Within B2GP-PLYP-D3(BJ)//ωB97X-D3(BJ), the gas-phase dissociative ionization e⁻ + SiMe3(NHSiMe3) → SiMe2(NHSiMe3) + CH3⁺ + 2 e⁻ (remark: not checked against measurements) is found to have a thermochemical threshold E$_{th}$(0 K) of 13.61 eV.

Within harmonic transition-state theory on rev-vdW-DF2, the reaction Si(CH3)2(OC(CF3)(CHC(CF3)(O)))* → Si(CH3)(OC(CF3)(CHC(CF3)(O)))* + CH3* on Ir(111) (remark: this method missed its lab check on barriers) is found to have a decadic logarithm of the forward rate coefficient in s⁻¹ at 200 °C of 8.3, a decadic logarithm of the forward rate coefficient in s⁻¹ at 300 °C of 9.0, a decadic logarithm of the forward rate coefficient in s⁻¹ at 400 °C of 9.4 and a base-10 logarithm of the per-site reverse rate constant in s⁻¹ at 300 °C and unit coverages of 4.7.

V_O–2H complex near the interface of a-HfO$_2$ on a-In$_3$GaZn$_2$O$_8$ (0.5 angstroms inside the In$_3$GaZn$_2$O$_8$ (amorphous) from interface 2) was studied in DFT-HSE06 (remark: one site in one model; the defect moves or rebonds away from this site; a lower structure may be missing; the passivant doesn't stay bonded at the defect; its depth differs with its charge; not checked against measurements), where its passivation reaction energy referenced to H$_2$ molecules, with the Fermi level at mid-gap of amorphous In$_3$GaZn$_2$O$_8$ (negative = exothermic) equals -2.56 eV.

A Zn atom (with a share of the trapped electrons; neighbours O at 1.94 and 1.98 Å; nearest metal Ga at 2.43 Å; 1.22 Å from the defect) at an O vacancy holding one H (charge -1; as H on metal; the missing O was bonded to 2 Ga and 1 Zn; nearest metals Zn at 1.2 Å, Ga at 1.8 Å, Ga at 2.2 Å, Zn at 3.1 Å and Zn at 3.6 Å) in amorphous In-Ga-Zn oxide (In:Ga:Zn = 1:3:2) was studied in r²SCAN ΔSCF (remark: not checked against measurements; a learned potential made the glass; metals trap two of the electrons, and in HSE06 such forms are almost never as stable as charge +1; includes a lasting rearrangement of the glass; without the cell's charged background, about 0.2 eV higher per unit of positive charge), where its Zn 2p core-level shift (CLS) from the mean Zn binding energy in the pristine film equals 0.38 eV.